Calculated properties

Crystal, Space group, Case, Method, Remark, Result, measured
ThAl2CaO6, "Pmc2_1, No. 26", -, DFT-r2SCAN, -, net spin moment 0.00 μ_B/atom, -
Na2Ca3H2(PO4)2, P21/c, -, DFT-HSE06, -, "computed smallest direct band-gap energy E_g,dir 5.69 eV", -
ordered LiGa0.5Al0.5S2, "I-4, No. 82", -, DFT-HSE06, -, computed E_g 4.59 eV, -
CrPO4, Imma, -, DFT-r2SCAN, -, bulk modulus K 122 GPa, -
Sc2(CN2)3, R-3c, -, DFT-r2SCAN, -, ρ_calc 2.35 g/cm3; E_compound − E_competing phases -67 meV/atom; atomization energy per atom 6.28 eV atom⁻¹, -
ZnGa3Ge2As3Te, P-3m1, -, r2SCAN+rVV10, -, atomic volume 23.5 Å³/atom, -
Ni2K2Si2O7(10-11) surface, "P-31m, No. 162", -, r2SCAN+U, -, surface energy per unit area 0.78 J/m², -
Al4O(0001) surface, "P3m1, No. 156", -, r2SCAN+rVV10, -, surface energy per unit area 0.90 J/m², -
YK3H6, "P2_1/c, No. 14", -, "PBEsol, at the ground state's structure", -, estimated energy separation from the Ce³⁺ 5d state to the conduction band minimum 0.88 eV, -
LiCu2PS4, Pmn21, -, DFT-r2SCAN, -, ρ_calc 3.40 g/cm3; E_compound − E_competing phases -7 meV/atom; atomization energy per atom 3.69 eV atom⁻¹, -
BiIn8(11-20) surface, "P-31m, No. 162", -, r2SCAN+rVV10, perhaps lowered by a distortion, surface energy per unit area 0.48 J/m², -
Tl8Al4Si2Te3Se11, P1, -, r2SCAN+rVV10, -, bulk modulus K 19 GPa, -
CaMg9Si10As20, C2, -, "derived from HSE06, and from the study of doping limits (r2SCAN, against HSE06's band edges)", -, energy difference between the n-type and p-type doping limits 0.61 eV, -
Ga4Cu4Si7P12S4, "P-4, No. 81", -, DFT-HSE06, -, computed E_g 1.81 eV, -
Cu6Ge5O18C, "P-1, No. 2", -, r2SCAN+U, -, maximum local magnetic moment 0.70 Bohr magnetons; μ_0M_s 0.00 T; energy of the lowest non-ferromagnetic order relative to the ferromagnetic state -27 meV per magnetic atom, -
Ir3Te2Se6, "R-3, No. 148", -, DFT-r2SCAN, -, atomic volume 21.6 Å³/atom, -
Sr2SmSbO6, P21/c, -, DFT-HSE06, 4f levels left out, "computed smallest direct band-gap energy E_g,dir 5.75 eV; computed band gap including spin-orbit coupling 5.62 eV", -
TaScC2, "I4_1/amd, No. 141", -, DFT-r2SCAN, -, computed E_g 0.00 eV, -
TaTe2I2, "C2/m, No. 12", -, optB86b-vdW, -, ρ_calc 7.25 g/cm3; E_compound − E_competing phases 57 meV/atom; DOS at the Fermi level 0.42 per eV per atom, -
Ir2Tb3Ge3, "Cmcm, No. 63", -, DFT-r2SCAN, -, ρ_calc 11.09 g/cm3; E_compound − E_competing phases 3 meV/atom; DOS at the Fermi level 0.39 per eV per atom, -
NaSb3O8(010) surface, "P2_1/c, No. 14", -, DFT-r2SCAN, -, surface energy per unit area 1.32 J/m², -
InPa2O6, P-3m1, (0001) surface, r2SCAN+rVV10, -, surface energy per unit area 0.20 J/m², -
Hf2ZrC2N, P4/nmm, -, DFT-PBEsol, -, bulk modulus K 255 GPa, -
AlCuPt4, "P2/m, No. 10", -, DFT-r2SCAN, -, atomic volume 14.4 Å³/atom, -
BiTaO4, Pnna, -, G0W0@r2SCAN, -, computed G₀W₀ quasiparticle band gap 4.62 eV, BiTaO4 (phase not stated): band gap = 2.6 eV
LiSbTeO6, P-31c, (0001) surface, DFT-r2SCAN, -, ionization potential 8.06 eV, -
Zn3Au(211) surface, "Pm-3n, No. 223", -, DFT-r2SCAN, -, surface energy per unit area 1.04 J/m², -
ScCu3O6, "Ia-3, No. 206", -, r2SCAN+U, -, E_form -1.23 eV atom⁻¹, -
Al3CuNd4O12, "P-1, No. 2", "neutral O monovacancy, at the O-rich extreme", DFT-r2SCAN, -, ΔE_f 2.54 eV, -
RhAl3S6, "R3, No. 146", -, "the study of doping limits (r2SCAN, against HSE06's band edges)", -, "E_F − E_V at the p-type doping limit 0.60 eV; upper limit of the Fermi level under n-type doping, measured down from the CBM 0.13 eV", -
ordered W0.875Mo0.125, "R-3m, No. 166", -, DFT-r2SCAN, -, ρ_calc 18.08 g/cm3; E_compound − E_competing phases -1 meV/atom; atomization energy per atom 7.68 eV atom⁻¹; DOS at the Fermi level 0.37 per eV per atom, -
BAs3N, "P1, No. 1", -, DFT-HSE06, -, "computed smallest direct band-gap energy E_g,dir 2.09 eV; computed band gap including spin-orbit coupling 2.04 eV", -